Relaxed structures from a DFT study of C on P's site in InAlP2 (P-4m2)

They can include metastable forms and reference structures, such as a clean host or a free molecule. Learned potentials proposed many of the starting structures, and made any amorphous part.

A periodic cell (Al12CIn12P23, charge -1), relaxed in r2SCAN with forces of up to 0.12 eV/Å left:
48
Lattice="-4.0164 -8.0328 -5.6938 4.0164 -8.0328 5.6938 -8.0328 4.0164 5.6938" pbc="T T T"
In -4.003 -7.795 -5.474
Al -5.707 -6.024 -3.036
Al -2.316 -6.03 -3.042
Al -2.015 -10.068 -2.831
P -5.993 -7.995 -1.614
P -2.039 -8.003 -1.619
P -5.987 -4.058 -1.609
P -2.039 -4.055 -1.613
P -1.935 -12.067 -1.492
In -3.994 -12.068 0
In -4.013 -8.058 -0.02
In -8.006 -8.021 -0.048
In -0.035 -8.047 -0.042
In -8.006 -4.017 -0.049
In -4.016 -4.007 -0.01
In -0.032 -4.005 -0.044
In 0.01 -12.288 0.226
P 0.026 -10.059 1.536
P -8.042 -6.025 1.532
P -4.034 -6.038 1.547
P 0.004 -6.025 1.529
P -8.137 -2.029 1.548
P -0.001 -1.99 1.528
C 0.005 -14.06 1.588
P -4.005 -10.047 1.562
P -4.041 -1.999 1.55
Al -1.973 -10.046 2.849
Al -2.011 -6.028 2.833
Al -6.088 -2.009 2.815
Al -2.004 -2.004 2.842
Al -6.018 -10.04 2.87
Al 2.025 -10.016 2.879
Al -6.05 -6.056 2.861
Al 2.014 -6.018 2.861
P -2.003 -8.03 4.147
P -6.033 -4.019 4.126
P -2.001 -4.019 4.14
P -6.029 0.001 4.121
P -6.08 -12.03 4.195
P -6.087 -8.052 4.202
P 2.081 -8.005 4.202
In -4.027 -8.049 5.694
In 0.017 -7.996 5.699
In -4.02 -4.016 5.691
P -3.991 -6.025 7.25
P -4.006 -1.991 7.229
P 0.101 -6.011 7.29
Al -1.965 -5.993 8.551

A periodic cell (Al12CIn12P23, charge +1), relaxed in r2SCAN with forces of up to 0.18 eV/Å left:
48
Lattice="-4.0164 -8.0328 -5.6938 4.0164 -8.0328 5.6938 -8.0328 4.0164 5.6938" pbc="T T T"
P -4.063 -8.977 -3.779
C -4.038 -7.033 -3.722
Al -2.278 -6.319 -2.977
Al -5.763 -6.288 -2.9
Al -2.036 -9.837 -2.779
P -2.159 -4.137 -1.762
P -5.946 -4.146 -1.661
P -2.096 -11.99 -1.646
P -6.148 -8.018 -1.332
P -1.94 -7.996 -1.345
In -7.959 -4.059 -0.077
In -4.01 -12.078 0.038
In -4.024 -4.012 -0.01
In -8.15 -7.995 0.136
In -4.036 -8.036 0.057
P -8.134 -2.081 1.532
P -4.019 -2.006 1.543
P -3.978 -10.059 1.556
P 0.035 -10.079 1.564
P -8.086 -5.965 1.607
P -4.03 -6.001 1.567
P -0.021 -5.952 1.564
Al -5.988 -10.055 2.798
Al -6.037 -5.991 2.836
Al -6.067 -2.038 2.791
Al -1.992 -10.101 2.86
Al -2.045 -6.013 2.865
Al -2.062 -1.85 2.944
P -5.975 -12.041 4.084
P -2.002 -8.061 4.124
P -5.964 -8.044 4.095
P 1.964 -8.024 4.067
P -6.002 -4.002 4.15
P -1.95 -3.967 4.101
P -6.006 0 4.097
In -8.143 -0.39 5.289
In -8.051 -7.748 5.397
In -8.032 -11.656 5.464
In -3.992 -8.081 5.719
In -0.002 -8.033 5.689
In -3.962 -3.99 5.65
In -7.94 -4.003 5.77
P -3.946 -6.022 7.2
P 0.139 -6.063 7.261
P -4.018 -2.024 7.261
Al -5.945 -6.053 8.495
Al -1.937 -6.018 8.493
Al -6.024 -1.989 8.501

A periodic cell (Al12CIn12P23, charge +3), relaxed in r2SCAN with forces of up to 0.20 eV/Å left:
48
Lattice="-4.0164 -8.0328 -5.6938 4.0164 -8.0328 5.6938 -8.0328 4.0164 5.6938" pbc="T T T"
In -3.959 -7.915 -5.501
C -3.82 -6.648 -3.554
Al -2.315 -10.082 -3.059
Al -5.703 -6.11 -2.937
P -3.533 -7.942 -2.233
P -5.77 -8.211 -1.716
P -2.108 -11.953 -1.593
P -5.953 -4.127 -1.584
P -1.994 -3.99 -1.611
In -7.975 -4.019 -0.038
In -3.985 -3.964 -0.041
In -4.028 -12.045 0.057
In -7.991 -8.006 0.126
In -3.96 -7.894 0.312
P -0.155 -2.19 1.273
P -4.05 -2.005 1.51
P -3.958 -10.036 1.593
P -0.021 -5.97 1.585
P -8.12 -5.944 1.629
P -8.051 -2.03 1.569
P 0.067 -10.151 1.679
P -4.044 -5.86 1.663
Al -10.189 -1.656 2.494
Al -2.036 -2.204 2.712
Al -6.012 -1.987 2.83
Al -5.99 -10.052 2.884
Al -1.992 -10.1 2.933
Al -2.021 -6.052 2.93
Al -6.083 -5.983 2.895
P -5.936 -8.021 4.149
P -5.84 0.012 4.088
P -6.016 -12.013 4.212
P -1.964 -8.071 4.165
P 2.099 -7.925 4.214
P -1.996 -4.058 4.181
P -6.056 -3.983 4.174
In -8.04 -7.626 5.37
In -7.939 -0.151 5.483
In 0.048 -7.982 5.715
In -3.986 -4.008 5.718
In -3.934 -8 5.756
In -7.688 -4.039 6.036
P -3.897 -5.994 7.289
P 0.193 -6 7.287
P -3.971 -2.002 7.278
Al -1.861 -5.958 8.569
Al -5.85 -5.939 8.634
Al -5.994 -1.959 8.556

A periodic cell (Al12CIn12P23, atomic moments summing to 0.5 μB), relaxed in r2SCAN with forces of up to 0.40 eV/Å left:
48
Lattice="-4.0164 -8.0328 -5.6938 4.0164 -8.0328 5.6938 -8.0328 4.0164 5.6938" pbc="T T T"
In -3.936 -7.871 -5.389
C -3.729 -6.656 -3.455
Al -2.106 -9.977 -2.947
Al -5.621 -6.213 -2.806
P -2.65 -7.77 -2.127
P -2.07 -11.993 -1.586
P -5.941 -4.112 -1.593
P -2.015 -3.901 -1.594
P -6.106 -8.128 -1.479
In -0.253 -8.037 -0.168
In -7.976 -4.02 -0.051
In -4.064 -8.049 0.009
In -3.994 -3.998 0.007
P -0.021 -6.068 1.503
P -0.076 -2.104 1.495
P -7.996 -1.967 1.479
P -3.968 -10.048 1.574
P 0.057 -10.014 1.589
P -8.061 -5.994 1.556
P -4.006 -6.026 1.551
P -4.006 -2.019 1.574
Al -10.058 -1.702 2.62
Al -6.034 -5.996 2.82
Al -1.994 -6.044 2.844
Al 1.999 -6.018 2.842
Al -6.025 -1.993 2.83
Al -6.004 -10.062 2.852
Al -1.958 -10.096 2.881
Al -2.011 -2.07 2.889
P -1.934 -8.052 4.136
P -5.964 -8.03 4.12
P -6.103 -4.003 4.125
P -6.034 0.007 4.123
P -6.044 -12.022 4.213
P -2.017 -4.068 4.186
P 2.117 -7.926 4.262
In -8.024 -7.801 5.534
In -8.051 -0.049 5.635
In -3.933 -7.969 5.676
In 0.049 -8.013 5.743
In -4.073 -3.99 5.69
In -4.08 0.009 5.727
In -0.002 -4.064 5.761
P -3.93 -5.981 7.256
P 0.203 -6.042 7.34
P -4.019 -1.995 7.265
Al -1.901 -5.989 8.577
Al -5.912 -5.884 8.597

A periodic cell (Al12CIn12P23, charge +2, atomic moments summing to 0.5 μB), relaxed in r2SCAN with forces of up to 0.10 eV/Å left:
48
Lattice="-4.0164 -8.0328 -5.6938 4.0164 -8.0328 5.6938 -8.0328 4.0164 5.6938" pbc="T T T"
C -4.038 -7.066 -3.71
P -4.069 -8.91 -3.625
Al -2.247 -6.317 -2.99
Al -5.796 -6.279 -2.92
Al -1.976 -9.849 -2.777
P -2.156 -4.149 -1.777
P -5.935 -4.149 -1.684
P -2.095 -11.985 -1.642
P -6.14 -8.016 -1.343
P -1.952 -7.994 -1.339
In -7.929 -4.063 -0.087
In -4.019 -12.063 0.035
In -4.021 -4.027 -0.027
In -4.045 -8.039 0.082
P -8.129 -2.091 1.517
P -4.041 -2.012 1.516
P -3.991 -10.064 1.57
P 0.034 -10.04 1.588
P -8.064 -5.971 1.587
P -4.024 -5.997 1.564
P -0.017 -5.939 1.581
Al -6.003 -10.051 2.805
Al -6.023 -5.994 2.835
Al -6.072 -2.048 2.788
Al -2.002 -10.092 2.864
Al -2.05 -6.013 2.867
Al -2.136 -1.871 2.948
P -5.96 -12.055 4.094
P -2.011 -8.057 4.121
P -5.969 -8.043 4.105
P 1.964 -8.032 4.085
P -6.008 -4.006 4.147
P -1.957 -3.967 4.099
P -5.999 -0.009 4.09
In -8.133 -0.446 5.263
In -8.02 -11.721 5.442
In -8.048 -7.61 5.367
In -3.972 -3.999 5.647
In -3.993 -8.08 5.72
In -0.024 -8.028 5.683
In -7.938 -3.978 5.775
In -4.134 0.019 5.826
P 0.13 -6.057 7.245
P -3.941 -6.024 7.196
P -4.016 -2.035 7.259
Al -5.93 -6.059 8.489
Al -1.939 -6.032 8.484
Al -6.009 -1.986 8.503

A periodic cell (Al24CIn24P47, charge -1), relaxed in r2SCAN:
96
Lattice="0 8.0328 11.3876 8.0328 -12.0491 0 8.0328 12.0491 0" pbc="T T T"
In 8.036 -4.067 0
In 4.017 -4.018 0.007
In 12.054 -4.017 0.006
In 3.998 0.023 -0.001
In 8.037 4.023 0.006
In 12.073 3.994 -0.001
In 8.037 8.077 0.006
In 8.035 -11.79 0.213
In 8.037 -8.29 0.217
P 8.036 -6.081 1.543
P 4.012 -2.004 1.55
P 8.035 -2.032 1.54
P 12.057 -2.002 1.549
P 8.033 10.094 1.539
C 8.034 -10.042 1.605
P 3.92 2.01 1.571
P 8.034 2.005 1.553
P 12.148 2.008 1.571
P 4.011 6.019 1.551
P 8.034 6.045 1.552
P 12.059 6.017 1.552
Al 1.699 2.007 2.669
Al 14.366 2.008 2.67
Al 6.022 -2.012 2.841
Al 10.046 -2.013 2.842
Al 5.974 2.008 2.827
Al 10.091 2.008 2.827
Al 6.018 6.025 2.848
Al 10.049 6.027 2.848
Al 10.024 10.053 2.85
Al 6.043 -6.04 2.855
Al 10.026 -6.041 2.856
Al 6.04 10.053 2.852
P 6.03 -4.02 4.14
P 10.043 -4.021 4.142
P 1.977 0.039 4.092
P 6.021 0.002 4.13
P 10.049 0.001 4.13
P 14.092 0.039 4.093
P 1.978 3.971 4.1
P 6.019 4.012 4.141
P 10.058 4.013 4.138
P 14.092 3.974 4.099
P 6.027 8.035 4.144
P 10.05 8.037 4.144
In 8.035 -8.018 5.686
In 8.036 -4.01 5.701
In 3.982 0.019 5.653
In 8.034 0.001 5.684
In 12.085 0.018 5.654
In 3.981 3.996 5.672
In 8.039 4.006 5.685
In 12.092 3.997 5.673
In 4.017 8.034 5.7
In 8.038 8.028 5.694
In 12.059 8.035 5.701
In 8.035 12.04 5.677
P 8.034 -1.999 7.245
P 8.034 2.003 7.245
P 3.996 6.018 7.246
P 8.034 6.015 7.243
P 12.074 6.018 7.246
P 8.037 10.039 7.243
P 4.019 10.057 7.232
P 12.051 10.058 7.232
P 8.035 14.056 7.238
P 8.037 -6.02 7.252
P 4.024 1.997 7.252
P 12.044 1.996 7.253
Al 6.016 6.015 8.538
Al 10.051 6.014 8.537
Al 6.023 10.042 8.537
Al 10.046 10.04 8.539
Al 6.028 14.056 8.542
Al 10.039 14.055 8.543
Al 6.024 -2 8.561
Al 10.043 -1.999 8.559
Al 6.039 1.974 8.568
Al 10.027 1.973 8.567
Al 1.992 6.058 8.576
Al 14.078 6.056 8.574
P 2.01 4.021 9.835
P 6.024 4.005 9.834
P 10.046 4.004 9.834
P 14.064 4.022 9.836
P 6.016 8.03 9.833
P 10.055 8.027 9.834
P 6.026 12.046 9.842
P 10.049 12.046 9.842
P 6.09 -0.022 9.893
P 9.985 -0.023 9.893
P 1.953 8.064 9.888
P 14.119 8.061 9.886
In 8.035 8.024 11.381
In 12.074 8.057 11.386
In 4.001 12.028 11.386

A periodic cell (Al12CIn12P23, charge -1), relaxed in HSE06:
48
Lattice="-4.0164 -8.0328 -5.6938 4.0164 -8.0328 5.6938 -8.0328 4.0164 5.6938" pbc="T T T"
In -4.002 -7.79 -5.475
Al -5.709 -6.024 -3.034
Al -2.313 -6.031 -3.041
Al -2.011 -10.067 -2.832
P -5.987 -8 -1.61
P -2.046 -8.009 -1.61
P -5.988 -4.055 -1.605
P -2.042 -4.05 -1.608
P -1.948 -12.069 -1.495
In -3.999 -12.065 0.001
In -4.016 -8.055 -0.012
In -8.002 -8.02 -0.049
In -0.034 -8.046 -0.037
In -8.008 -4.018 -0.047
In -4.018 -4.005 -0.01
In -0.028 -4.002 -0.041
In 0.01 -12.292 0.223
P 0.021 -10.061 1.534
P -8.037 -6.028 1.528
P -4.032 -6.034 1.545
P 0.002 -6.023 1.528
P -8.127 -2.024 1.537
P -4.039 -2.003 1.549
P -0.001 -1.988 1.53
C 0.005 -14.058 1.59
P -4.006 -10.046 1.559
Al -2.011 -6.029 2.835
Al -6.085 -2.011 2.819
Al -2.002 -2.006 2.843
Al -6.018 -10.04 2.869
Al -1.975 -10.046 2.851
Al 2.023 -10.015 2.877
Al -6.048 -6.055 2.863
Al 2.016 -6.02 2.859
P -2.001 -8.03 4.148
P -6.034 -4.02 4.131
P -2.005 -4.02 4.142
P -6.028 0 4.124
P -6.071 -12.031 4.191
P -6.077 -8.052 4.199
P 2.07 -8.005 4.202
In -4.023 -8.044 5.691
In 0.016 -8.004 5.7
In -4.021 -4.015 5.692
P -3.992 -6.023 7.245
P -4.004 -1.991 7.224
P 0.094 -6.013 7.275
Al -1.967 -5.997 8.551

A periodic cell (Al12CIn12P23, net moment 1 μB), relaxed in HSE06 with forces of up to 0.10 eV/Å left:
48
Lattice="-4.0164 -8.0328 -5.6938 4.0164 -8.0328 5.6938 -8.0328 4.0164 5.6938" pbc="T T T"
Al -5.716 -6.022 -3.027
Al -2.305 -6.029 -3.035
Al -2.008 -10.066 -2.832
P -6.002 -7.996 -1.605
P -2.055 -8.009 -1.599
P -6 -4.055 -1.597
P -2.052 -4.049 -1.596
P -1.958 -12.072 -1.485
In -4.029 -8.053 -0.022
In -0.035 -8.046 -0.049
In -8.021 -4.02 -0.039
In -4.029 -4.006 -0.016
In 0.011 -15.816 0.199
In 0.009 -12.297 0.203
P 0.02 -10.061 1.548
P -8.04 -6.028 1.532
P -0.001 -6.022 1.54
P -8.134 -2.026 1.542
P -0.005 -1.986 1.547
C 0.006 -14.057 1.605
P -4.015 -10.048 1.571
P -4.042 -6.036 1.559
P -4.051 -1.998 1.559
Al -2.016 -6.028 2.836
Al -6.102 -2.011 2.829
Al -2.012 -2.004 2.844
Al -6.034 -10.039 2.876
Al -1.979 -10.046 2.853
Al 2.028 -10.017 2.877
Al -6.063 -6.055 2.873
P -6.035 -4.021 4.133
P -2.018 -4.019 4.147
P -6.029 0 4.127
P -6.071 -12.029 4.194
P -6.076 -8.053 4.203
P -2.013 -8.03 4.152
P 2.059 -8.001 4.209
In -8.063 0.016 5.642
In -4.033 -8.046 5.7
In 0.003 -8.002 5.688
In -4.034 -4.015 5.698
In 0.004 -4.031 5.68
In -4 0.014 5.652
P -3.995 -6.021 7.247
P -4.007 -1.99 7.224
P 0.088 -6.011 7.291
Al -6.014 -2.003 8.547
Al -1.984 -5.997 8.562

A periodic cell (Al12CIn12P23, charge +1), relaxed in HSE06 with forces of up to 0.13 eV/Å left:
48
Lattice="-4.0164 -8.0328 -5.6938 4.0164 -8.0328 5.6938 -8.0328 4.0164 5.6938" pbc="T T T"
P -4.058 -8.984 -3.771
C -4.032 -7.037 -3.735
Al -2.28 -6.321 -2.974
Al -5.756 -6.292 -2.911
Al -2.03 -9.838 -2.771
P -2.173 -4.136 -1.751
P -5.94 -4.157 -1.662
P -2.114 -11.994 -1.636
P -6.15 -8.012 -1.338
P -1.931 -7.994 -1.341
In -7.948 -4.04 -0.083
In -4.037 -8.041 0.047
In -4.034 -4.01 -0.004
In -4.018 -12.08 0.051
In -8.146 -7.991 0.14
P -8.139 -2.084 1.535
P -4.015 -2.001 1.544
P -3.98 -10.054 1.556
P 0.033 -10.078 1.574
P -4.033 -6.01 1.554
P -8.085 -5.944 1.596
P -0.019 -5.939 1.568
Al -5.99 -10.059 2.802
Al -6.035 -5.991 2.833
Al -6.067 -2.035 2.786
Al -1.998 -10.106 2.87
Al -2.051 -6.011 2.864
Al -2.059 -1.852 2.95
P -5.971 -12.044 4.093
P -1.999 -8.059 4.123
P -5.95 -8.044 4.101
P 1.948 -8.026 4.074
P -6.011 -4 4.149
P -1.941 -3.97 4.106
P -5.991 0.002 4.097
In -8.136 -0.404 5.27
In -8.052 -7.708 5.376
In -8.038 -11.684 5.466
In -3.964 -3.998 5.641
In -3.98 -8.091 5.72
In -0.012 -8.027 5.695
In -7.936 -3.994 5.781
P -3.953 -6.026 7.183
P -4.015 -2.034 7.248
P 0.135 -6.062 7.27
Al -5.941 -6.054 8.498
Al -1.948 -6.017 8.488
Al -6.017 -1.992 8.504

A periodic cell (Al12CIn12P23, charge +3), relaxed in HSE06 with forces of up to 0.12 eV/Å left:
48
Lattice="-4.0164 -8.0328 -5.6938 4.0164 -8.0328 5.6938 -8.0328 4.0164 5.6938" pbc="T T T"
In -3.959 -7.917 -5.492
C -3.811 -6.658 -3.545
Al -2.32 -10.09 -3.062
Al -5.698 -6.114 -2.935
P -3.537 -7.955 -2.228
P -5.772 -8.214 -1.719
P -2.116 -11.958 -1.587
P -5.96 -4.121 -1.596
P -2 -3.982 -1.608
In -7.979 -4.011 -0.053
In -3.998 -3.961 -0.047
In -4.033 -12.059 0.062
In -7.997 -8.001 0.147
In -3.985 -7.889 0.314
P -0.158 -2.192 1.266
P -4.053 -2.003 1.508
P -3.966 -10.038 1.582
P -8.127 -5.925 1.617
P -0.015 -5.945 1.586
P -8.048 -2.041 1.566
P 0.061 -10.157 1.67
P -4.039 -5.845 1.66
Al -10.186 -1.659 2.499
Al -2.037 -2.204 2.711
Al -6.013 -1.979 2.837
Al -5.991 -10.055 2.888
Al -1.998 -10.09 2.929
Al -2.018 -6.062 2.933
Al -6.084 -5.992 2.883
P -5.821 0.022 4.096
P -6.031 -12.017 4.218
P -1.965 -8.073 4.186
P -5.921 -8.023 4.153
P 2.107 -7.93 4.227
P -1.992 -4.062 4.178
P -6.056 -3.989 4.163
In -8.034 -7.621 5.356
In -7.936 -0.144 5.47
In 0.055 -7.981 5.719
In -3.986 -4.007 5.708
In -3.934 -8.006 5.767
In -7.644 -4.027 6.063
P -3.9 -5.986 7.275
P 0.194 -6.009 7.292
P -3.968 -2.012 7.273
Al -1.866 -5.954 8.563
Al -5.852 -5.934 8.626
Al -5.987 -1.967 8.562

A periodic cell (Al12CIn12P23, net moment 1 μB), relaxed in HSE06 with forces of up to 0.21 eV/Å left:
48
Lattice="-4.0164 -8.0328 -5.6938 4.0164 -8.0328 5.6938 -8.0328 4.0164 5.6938" pbc="T T T"
In -3.936 -7.876 -5.385
C -3.735 -6.65 -3.472
Al -2.109 -9.978 -2.941
Al -5.62 -6.21 -2.807
P -2.661 -7.772 -2.133
P -2.073 -11.995 -1.576
P -5.956 -4.108 -1.596
P -2.014 -3.905 -1.579
P -6.1 -8.123 -1.474
In -0.256 -8.051 -0.155
In -7.985 -4.018 -0.056
In -4.053 -8.052 0.006
In -4.005 -4.001 0.001
P -0.009 -6.088 1.498
P -4.004 -6.029 1.543
P -0.074 -2.105 1.486
P -7.997 -1.977 1.481
P -3.976 -10.05 1.569
P 0.068 -10.004 1.595
P -8.061 -5.987 1.555
P -4.003 -2.013 1.56
Al -10.065 -1.707 2.624
Al -1.988 -6.051 2.84
Al -6.029 -5.987 2.821
Al -6.022 -1.994 2.832
Al -6.009 -10.067 2.858
Al -1.961 -10.095 2.87
Al 2 -6.024 2.853
Al -2.009 -2.067 2.888
P -1.933 -8.057 4.139
P -5.957 -8.024 4.123
P -6.114 -4 4.143
P -6.031 0.01 4.128
P -6.059 -12.03 4.217
P -2.011 -4.072 4.183
P 2.125 -7.933 4.274
In -8.024 -7.733 5.502
In -8.048 -0.061 5.639
In -3.928 -7.976 5.685
In 0.052 -7.999 5.742
In -4.066 -3.991 5.684
In -4.078 0.009 5.732
In -0.005 -4.068 5.764
P -3.935 -5.978 7.248
P 0.208 -6.037 7.341
P -4.024 -2.003 7.264
Al -1.903 -5.988 8.566
Al -5.906 -5.891 8.605

A periodic cell (Al12CIn12P23, charge +2, net moment 1 μB), relaxed in HSE06 with forces of up to 0.14 eV/Å left:
48
Lattice="-4.0164 -8.0328 -5.6938 4.0164 -8.0328 5.6938 -8.0328 4.0164 5.6938" pbc="T T T"
C -4.036 -7.073 -3.708
P -4.067 -8.913 -3.612
Al -2.243 -6.321 -2.988
Al -5.797 -6.281 -2.92
Al -1.962 -9.848 -2.778
P -2.169 -4.151 -1.771
P -5.931 -4.155 -1.679
P -2.115 -11.981 -1.638
P -6.142 -8.013 -1.342
P -1.945 -7.996 -1.339
In -7.923 -4.045 -0.091
In -4.025 -12.062 0.045
In -4.026 -4.026 -0.022
In -4.043 -8.043 0.075
P -8.128 -2.091 1.52
P -4.039 -2.006 1.511
P -3.992 -10.06 1.571
P 0.035 -10.048 1.591
P -8.055 -5.954 1.573
P -4.029 -6.004 1.552
P -0.014 -5.928 1.584
Al -6.007 -10.054 2.807
Al -6.021 -5.992 2.837
Al -6.068 -2.046 2.785
Al -2.004 -10.095 2.871
Al -2.055 -6.012 2.862
Al -2.144 -1.871 2.955
P -5.957 -12.058 4.099
P -2.011 -8.055 4.121
P -5.956 -8.044 4.11
P 1.953 -8.03 4.09
P -1.944 -3.97 4.099
P -5.989 -0.008 4.092
P -6.019 -4.003 4.152
In -8.132 -0.456 5.248
In -8.049 -7.593 5.347
In -8.023 -11.746 5.444
In -3.969 -4.003 5.635
In -3.984 -8.085 5.721
In -0.031 -8.021 5.687
In -7.938 -3.975 5.788
In -4.132 0.021 5.828
P -3.949 -6.022 7.18
P -4.013 -2.044 7.245
P 0.125 -6.055 7.253
Al -5.928 -6.061 8.492
Al -1.951 -6.032 8.48
Al -6.001 -1.984 8.503

A periodic cell (Al12CIn12P23, charge -1), relaxed in DD-RSH-CAM:
48
Lattice="-4.0164 -8.0328 -5.6938 4.0164 -8.0328 5.6938 -8.0328 4.0164 5.6938" pbc="T T T"
In -4.002 -7.795 -5.473
Al -5.707 -6.025 -3.035
Al -2.316 -6.031 -3.041
Al -2.016 -10.069 -2.83
P -5.993 -7.995 -1.619
P -2.039 -8.004 -1.625
P -5.987 -4.058 -1.615
P -2.039 -4.055 -1.619
P -1.935 -12.068 -1.497
In -3.993 -12.067 0.001
In -4.012 -8.058 -0.019
In -8.005 -8.02 -0.047
In -0.034 -8.046 -0.04
In -8.005 -4.016 -0.048
In -4.014 -4.007 -0.009
In -0.03 -4.005 -0.043
In 0.011 -12.287 0.227
P 0.026 -10.059 1.54
P -8.043 -6.024 1.536
P 0.003 -6.024 1.533
P -0.002 -1.99 1.532
C 0.004 -14.059 1.592
P -4.006 -10.047 1.566
P -4.034 -6.037 1.551
P -8.138 -2.028 1.552
P -4.041 -1.999 1.554
Al -1.973 -10.046 2.85
Al -2.012 -6.029 2.833
Al -6.089 -2.01 2.815
Al -2.004 -2.004 2.842
Al -6.018 -10.04 2.87
Al 2.025 -10.016 2.88
Al -6.05 -6.057 2.862
Al 2.014 -6.019 2.862
P -2.003 -8.03 4.141
P -6.033 -4.019 4.12
P -2.001 -4.02 4.134
P -6.029 0.001 4.115
P -6.08 -12.031 4.19
P -6.088 -8.052 4.196
P 2.081 -8.006 4.196
In -4.026 -8.049 5.695
In 0.018 -7.996 5.7
In -4.019 -4.015 5.693
P -4.006 -1.99 7.233
P -3.991 -6.024 7.254
P 0.1 -6.011 7.294
Al -1.965 -5.993 8.552

A periodic cell (Al12CIn12P23, net moment 1 μB), relaxed in DD-RSH-CAM with forces of up to 0.16 eV/Å left:
48
Lattice="-4.0164 -8.0328 -5.6938 4.0164 -8.0328 5.6938 -8.0328 4.0164 5.6938" pbc="T T T"
Al -5.716 -6.022 -3.024
Al -2.305 -6.029 -3.033
Al -2.008 -10.067 -2.831
P -6 -7.996 -1.612
P -2.056 -8.009 -1.606
P -5.998 -4.055 -1.604
P -2.053 -4.049 -1.603
P -1.957 -12.072 -1.491
In -0.035 -8.046 -0.051
In -4.029 -8.054 -0.02
In -8.02 -4.02 -0.041
In -4.03 -4.005 -0.014
In 0.011 -15.815 0.199
In 0.008 -12.298 0.203
P -8.04 -6.028 1.538
P -0.002 -6.022 1.546
P -8.136 -2.028 1.548
C 0.005 -14.057 1.613
P 0.02 -10.061 1.553
P -4.014 -10.049 1.576
P -4.043 -6.036 1.563
P -4.052 -1.997 1.564
P -0.006 -1.986 1.552
Al -2.018 -6.028 2.837
Al -6.102 -2.012 2.829
Al -2.014 -2.004 2.845
Al -6.033 -10.039 2.877
Al -1.98 -10.046 2.854
Al 2.029 -10.016 2.878
Al -6.062 -6.056 2.873
P -2.012 -8.029 4.145
P -6.035 -4.021 4.126
P -2.017 -4.019 4.14
P -6.028 0 4.121
P -6.073 -12.029 4.189
P -6.078 -8.053 4.198
P 2.061 -8 4.204
In -8.063 0.015 5.64
In -4.032 -8.046 5.699
In 0.002 -8.001 5.689
In -4.033 -4.015 5.697
In 0.004 -4.032 5.681
In -3.999 0.014 5.651
P -4.007 -1.989 7.231
P -3.994 -6.021 7.254
P 0.09 -6.011 7.297
Al -6.014 -2.003 8.548
Al -1.982 -5.996 8.562

A periodic cell (Al12CIn12P23, charge +1), relaxed in DD-RSH-CAM:
48
Lattice="-4.0164 -8.0328 -5.6938 4.0164 -8.0328 5.6938 -8.0328 4.0164 5.6938" pbc="T T T"
P -4.059 -8.981 -3.77
C -4.033 -7.036 -3.729
Al -2.28 -6.322 -2.975
Al -5.756 -6.293 -2.911
Al -2.032 -9.839 -2.772
P -2.177 -4.137 -1.761
P -5.936 -4.159 -1.671
P -2.115 -11.994 -1.643
P -6.154 -8.013 -1.342
P -1.927 -7.994 -1.346
In -7.944 -4.041 -0.086
In -4.037 -8.042 0.045
In -4.033 -4.009 -0.005
In -4.017 -12.08 0.051
In -8.15 -7.991 0.143
P -8.14 -2.087 1.54
P -4.016 -2.001 1.55
P -3.98 -10.054 1.562
P 0.033 -10.085 1.578
P -4.033 -6.01 1.558
P -8.086 -5.942 1.603
P -0.019 -5.931 1.575
Al -5.99 -10.059 2.804
Al -6.035 -5.992 2.834
Al -6.068 -2.034 2.786
Al -1.997 -10.106 2.87
Al -2.052 -6.011 2.863
Al -2.059 -1.852 2.948
P -5.97 -12.045 4.087
P -1.999 -8.059 4.117
P -5.95 -8.044 4.097
P 1.946 -8.028 4.067
P -6.011 -3.999 4.143
P -1.938 -3.969 4.097
P -5.991 0.003 4.092
In -8.14 -0.385 5.277
In -8.054 -7.735 5.387
In -8.038 -11.673 5.462
In -3.962 -3.998 5.638
In -3.981 -8.092 5.721
In -0.012 -8.027 5.695
In -7.933 -3.994 5.787
P -3.952 -6.025 7.188
P 0.137 -6.062 7.277
P -4.014 -2.036 7.254
Al -5.94 -6.055 8.497
Al -1.947 -6.017 8.488
Al -6.016 -1.992 8.504

A periodic cell (Al12CIn12P23, charge +3), relaxed in DD-RSH-CAM with forces of up to 0.12 eV/Å left:
48
Lattice="-4.0164 -8.0328 -5.6938 4.0164 -8.0328 5.6938 -8.0328 4.0164 5.6938" pbc="T T T"
In -3.959 -7.912 -5.493
C -3.809 -6.653 -3.542
Al -2.324 -10.089 -3.061
Al -5.694 -6.114 -2.934
P -3.534 -7.951 -2.235
P -5.765 -8.216 -1.724
P -2.119 -11.958 -1.592
P -5.959 -4.122 -1.604
P -2.001 -3.976 -1.613
In -7.979 -4.013 -0.054
In -3.999 -3.961 -0.047
In -4.034 -12.059 0.065
In -7.984 -7.998 0.146
In -3.975 -7.885 0.314
P -0.161 -2.193 1.265
P -4.054 -2.002 1.514
P -3.967 -10.038 1.588
P -8.131 -5.923 1.625
P -0.018 -5.943 1.591
P -8.049 -2.047 1.575
P 0.063 -10.165 1.677
P -4.043 -5.841 1.67
Al -10.185 -1.656 2.501
Al -2.037 -2.205 2.711
Al -6.013 -1.979 2.84
Al -5.992 -10.056 2.888
Al -1.998 -10.091 2.927
Al -2.019 -6.064 2.934
Al -6.088 -5.993 2.887
P -5.917 -8.025 4.149
P -5.811 0.023 4.091
P -6.032 -12.017 4.212
P -1.966 -8.075 4.181
P 2.108 -7.927 4.221
P -1.991 -4.063 4.172
P -6.066 -3.989 4.159
In -8.035 -7.633 5.361
In -7.932 -0.148 5.464
In 0.054 -7.98 5.719
In -3.989 -4.006 5.704
In -3.933 -8.009 5.77
In -7.669 -4.031 6.054
P -3.897 -5.984 7.279
P 0.198 -6.01 7.301
P -3.969 -2.012 7.278
Al -1.864 -5.954 8.564
Al -5.85 -5.93 8.624
Al -5.988 -1.965 8.561
